Formula & Space group & Case & Method & Remark & Result \\
\hline
amorphous InGaZnO_x (In/Ga/Zn molar ratio 2/2/1) & - & Ga atom (bonded to 4 O; 3.27 Å from the defect) at interstitial H (charge +1; as a hydroxyl; nearest metals Ga at 2.4 Å, In at 2.6 Å, In at 2.7 Å, In at 3.0 Å and Ga at 3.3 Å) & HSE06 on r²SCAN geometries & such values missed their lab check; a learned potential made the glass; includes a lasting rearrangement of the glass & ⁷¹Ga quadrupolar coupling constant C_Q 15.1 MHz \\
CN overlayer on δ-Ni2Si(100) with Ni termination (Miller indices for b < a < c) & - & slab area 1.05 × 10⁻¹⁴ cm² per cell & rev-vdW-DF2 & not checked against measurements; the surface itself rearranges; at best metastable in rev-vdW-DF2 & integral formation energy per adsorbate at 9.6 nm⁻² coverage, vs. CH4(g), NH3(g) and H2(g) 2.92 eV \\
clean (110) facet of Mo & - & reaction C3H10NSi* + H2 → C3H11NSi + H* at a full inhibitor layer of hexamethyldisilazane (bound by SiMe3(NHSiMe3) → SiC3H10N* + SiC3H9*; 1.3 per nm²), surface cell area 1.54 nm², p = 10 Pa & transition-state theory on rev-vdW-DF2//r²SCAN+rVV10 & r2SCAN+rVV10 missed its lab check on layers' densities and losses; a barrierless path may exist; a higher saddle may lie on the way & log₁₀ of the net reaction rate per surface site (s⁻¹) at 150 °C, side reactions ignored -9.8; log₁₀ of the net reaction rate per surface site (s⁻¹) at 250 °C, side reactions ignored -4.6; log₁₀ of the net reaction rate per surface site (s⁻¹) at 350 °C, side reactions ignored -1.5; log₁₀ of the net reaction rate per surface site (s⁻¹) at 450 °C, side reactions ignored 0.4 \\
vapor-phase ligand metathesis of TiCl4 with Zn(C2H5)2 giving Ti(C2H5)Cl3 and Zn(C2H5)Cl & - & - & CCSD(T)//ωB97X-D3(BJ) & not checked against measurements & enthalpy of reaction at 298 K -17.5 kJ mol⁻¹ \\
reaction Ti(CH3)2Cp2* → Ti(CH2)(CH3)Cp2* + H* on Al-terminated Al3Ti(110) & - & - & harmonic transition-state theory on RPBE//rev-vdW-DF2 & it probably has a faster way to split; the reactant is unbound in this method, so this means little & 200 °C forward rate constant, log10(k/s⁻¹) -1.8; 300 °C forward rate constant, log10(k/s⁻¹) 0.7; 400 °C forward rate constant, log10(k/s⁻¹) 2.4 \\
SiMe3(NHSiMe3) adsorbed on α-cristobalite SiO2(101) with 4.9 single silanols per nm² & - & coverage 0.61 per nm², intact & r²SCAN+rVV10 & this method missed its lab check & Ead (negative values indicate attraction to the surface) -0.90 eV \\
Al2O3 & R-3c & corundum-type structure, in biaxial tension in (0001), equal strains in the plane, free along its normal & DFT-r2SCAN & past the first instability in r2SCAN & separation of the aluminum–oxygen neighbours most extended by the load when biaxially strained by 16% 2.098 angstrom; separation of the aluminum–oxygen neighbours most extended by the load when biaxially strained by 18% 2.156 angstrom; separation of the aluminum–oxygen neighbours most extended by the load when biaxially strained by 19.1% 2.188 angstrom; separation of the aluminum–oxygen neighbours most extended by the load when biaxially strained by 19.6% 2.203 angstrom; separation of the aluminum–oxygen neighbours most extended by the load when biaxially strained by 20% 2.216 angstrom; separation of the aluminum–oxygen neighbours most extended by the load when biaxially strained by 20.5% 2.235 angstrom \\
V_O near the a-Al2O3/a-In3GaZn2O8 interface & - & d = 5.4 Å from interface 1 into a-In3GaZn2O8, first shell 3 In / 1 Zn & DFT-HSE06 & one site in one model; a charge may be bound only by the small cell; this method missed its lab check & a_iso (115In, atom with the most spin, q = +1) 1141.6 MHz \\
gas-phase addition of Si2H6 to MoO2I2 to form MoO(SiH3O)(SiH3)I2 & - & - & PW6B95-D3(BJ)//ωB97X-D3(BJ) & not checked against measurements & enthalpy of reaction at 298 K -78.1 kJ mol⁻¹ \\
Al-rich antiphase boundary on (1 0 1) with displacement vector 1/2[1 -1 0] in L12 Al3Li & - & - & r²SCAN + Landauer transport & this method missed its lab check on pure metals' clean boundaries & area-specific resistance 0.321 fΩ m²; mean probability of electron backscattering at the interface 22.9 %; Landauer conductance divided by cross-sectional area 0.7127 ×10¹⁵ S/m² \\
indium gallium oxide (amorphous, 1 In per 1 Ga) & - & O atom (bonded to 1 In and 2 Ga; 2.89 Å from the defect) at an O vacancy holding one H (charge +1; as H on metal; the missing O was bonded to 3 In and 1 Ga; nearest metals Ga at 1.8 Å, In at 2.3 Å, In at 2.4 Å, Ga at 3.2 Å and In at 3.3 Å) & DFT-r2SCAN & such values missed their lab check; a learned potential made the glass & ¹⁷O QCC (C_Q) 3.67 MHz; quadrupole asymmetry parameter η 0.56 \\
indium zinc oxide (amorphous, 5 In per 1 Zn) & - & O atom (bonded to 4 In; 3.02 Å from the defect) at an O vacancy (charge +2; the missing O was bonded to 4 In and 1 Zn; nearest metals Zn at 2.2 Å, In at 2.5 Å, In at 2.6 Å, In at 2.7 Å and In at 2.8 Å) & DFT-r2SCAN & such values missed their lab check; a learned potential made the glass & ¹⁷O QCC (C_Q) -2.01 MHz; quadrupole asymmetry parameter η 0.61 \\
antimony-doped SiGe (F-43m) with a dopant concentration of 3.7×10²⁰ atoms/cm³ (1.56% of the silicon replaced) & - & atomically ordered alloy, neutral dopants on a regular lattice, r2SCAN cell of the dopant-free crystal, SOC off & HSE06 on r²SCAN geometries & this method missed its lab check & Fermi energy EF above the valence-band maximum (VBM) 1.223 eV; electron conductivity effective mass 0.326 m0; intraband plasma frequency 1.24 eV \\
gas-phase reaction WCl5(OH) → WCl4(OH) + Cl & - & - & ωB97M(2)//PBE0-D3(BJ) & - & bond dissociation enthalpy at 298 K 206.4 kJ mol⁻¹ \\
a 4-atom Ag cluster on bare Si(100), with buckled dimers (p(2×2)) & - & lowest form found, unreacted with the surface & DFT-PBEsol & the same calculation in r2SCAN+rVV10 missed its lab check; may include a change of the surface itself & average adatom–adatom binding energy per atom of the cluster, isolated-adatom reference (positive = attractive) 0.26 eV; binding energy of one atom to the rest of the adsorbed cluster, relative to an isolated adatom (positive if bound) 0.68 eV \\
beta-silicon nitride & - & O interstitial (O_i), uncharged defects at 1E20/cm3, mean over crystal directions & PBEsol (partly with r²SCAN force constants) + T-matrix and Boltzmann transport & the same calculation in r2SCAN missed its lab check; this method makes the pure crystal's conductivity far too high & additional thermal resistivity at 300 K 3.1 m K/kW \\
single Cl-for-O substitution in a low-density model of amorphous InGaZnO4 at 4.75 g/cm³ & - & n-type limit (EF at the CBM), references ½Cl2 and ½O2 & DD-PBE0 & a learned potential made the glass; not checked against measurements & standard deviation of the defect formation energy across sites (q = +1) 0.44 eV \\
CH4 adsorbed on Al/Rh-terminated RhAl(110) & - & - & rev-vdW-DF2 & - & ΔZPVE on adsorption 0.01 eV; q_Bader(ads) -0.03 e; adsorbate-induced work function change, one adsorbate per 1.01 nm² -0.07 eV; top harmonic vibrational frequency of the adsorbed species 3054 cm-1 \\
c-CCHCH2CHCHCHCH2CH/Rh(111) & - & - & r²SCAN+rVV10//rev-vdW-DF2 & the same calculation in rev-vdW-DF2 missed its lab check; the slab's lower magnetic state isn't used & ΔEf [CH4(g)/H2(g) reference] 7.37 eV \\
amorphous In-Zn oxide (In:Zn = 1:5) & - & O atom (bonded to 1 In and 3 Zn at 1.88 to 2.22 Å), defect-free, quenched sample 1 & LAK on r²SCAN geometries & such values missed their lab check; a learned potential made the glass & ¹⁷O QCC (C_Q) 4.91 MHz \\
La,Y-codoped polar orthorhombic (Pca2_1) ZrO2 with La on 3.12% and Y on 3.12% of the cation sites and compensating vacancies on 1.56% of the O sites & - & 0 GPa, Zr30LaYO63 quasirandom supercell, single configuration & r²SCAN+rVV10 & - & effective coordination number of La 6.4; mean La bond length 2.402 angstrom; effective coordination number of Zr 6.6; mean Zr bond length 2.144 angstrom; effective coordination number of Y 6.8; mean Y bond length 2.271 angstrom \\
tantalum carbide & Fm-3m & Ge dopant on a Ta site (GeTa), Δμi ≤ 0 and vacancy E_f ≥ 0 as the only bounds on the rich limits, no limits from other compounds & RPBE on r²SCAN geometries & not checked against measurements & Ge impurity formation energy in the Ta-rich limit, referenced to bulk Ge 3.60 eV; Ge impurity formation energy in the C-rich limit, referenced to bulk Ge 3.18 eV \\
monolayer HfS2 on a polar monolayer of α-In2Se3-type Ga2S3 & - & 1×1 on 1×1 cells, the polar layer strained to fit, the polar layer's dipole away from HfS2, which lies on its sixfold side & rev-vdW-DF2 & not checked against measurements & VBM energy with the top-side vacuum level set to zero -6.527 eV; CBM vs. vacuum (top surface) -5.400 eV \\
C16 copper dialuminide & - & Rh dopant on an Al site (RhAl) & DFT-PBEsol & not checked against measurements & minimum principal component of the elastic dipole tensor (positive = expansive) -8.5 eV; second-largest principal component of the elastic dipole tensor (positive if the defect expands the lattice) -2.1 eV; largest principal value of the elastic dipole tensor (positive for lattice expansion) -0.5 eV \\
wurtzite AlN doped with 8.33% La on the cation sites & - & (0001) film under +2% biaxial strain, one quasirandom Al44La4N48 supercell, lowest of the unconstrained polarization-reversal paths found, 48 f.u. reversed & HSE06 on r²SCAN+rVV10 geometries & - & calculated bandgap (at the transition state) 3.98 eV \\
the gas-phase dissociative electron attachment e⁻ + AlCl2(OSiH3) → AlCl2⁻ + SiH3O & - & - & B2GP-PLYP-D3(BJ)//ωB97X-D3(BJ) & not checked against measurements & reaction threshold energy from thermochemistry at 0 K 3.51 eV \\
Zn dissolved interstitially in a-SiCN:H with 21% H & - & q = 0, average of the lowest-energy sites of the cells & DFT-r2SCAN & this method missed its lab check; the glass is a bond-switching model; the guest binds to a flaw of the glass in some cells & separation of the zinc atom from its closest neighbor 1.85 angstrom \\
clean TiN(100) & - & reaction Mo(MeCp)(CO)2(NO) → O* + C8H7MoNO2* (Mo(MeCp)(CO)2(NO) = dicarbonyl(methylcyclopentadienyl)(nitrosyl)molybdenum) at a full inhibitor layer of bis(dimethylamino)dimethylsilane (bound by SiMe2(NMe2)2 → SiC4H12N* + C2H6N*; 1.1 per nm²), 1.78 nm² of surface per supercell & optB88-vdW//r²SCAN+rVV10 & not checked against measurements; its electronic state is in doubt; the top may be a constrained point on the way into the layer & transition-state level, with the zero of energy at the separated reactants -0.27 eV; ΔE‡ shift of the TS level by the inhibitor (inhibited − uninhibited, best site on each) 1.84 eV \\
ordered Hf0.5Zr0.5O2 & Pc & F dopant on an O site next to the H interstitial (F_O–H_i), polar orthorhombic phase, Hf and Zr in alternate (001) planes, charge -2, at a 3-fold site of O, C1 symmetry, local vibrational mode: the highest of 3 & PBEsol at r²SCAN's lattice & - & harmonic vibrational frequency (96-site supercell, single k-point) 1677 cm-1 \\
ZrO2:Sr (Pca2₁, 3.12% cation-site substitution, 1.56% of O sites vacant for charge balance) & - & εxx = εyy = +2% referred to the polar phase's (001) plane, this phase's own lowest-energy orientation, one SQS realization, Zr31SrO63 & DFT-PBEsol & not checked against measurements & total energy difference with respect to the Pca2_1 ferroelectric film -13.4 meV per formula unit \\
antipolar orthorhombic Pbca Hf0.5Zr0.5O2 with a germanium cation fraction of 6.25% & - & εxx = εyy = +2% referred to the polar phase's (111) plane, this phase's own lowest-energy orientation, one SQS realization, Hf15Zr15Ge2O64 & r²SCAN+rVV10 & - & effective coordination number of O 3.3; mean O bond length 2.130 angstrom \\
dissociation of adsorbed SiH3Cl into SiH2Cl* and H* on Si-terminated NbSi2(10-12) & - & - & optB88-vdW//rev-vdW-DF2 & not checked against measurements & reaction energy for separately adsorbed reactants and products -0.39 eV \\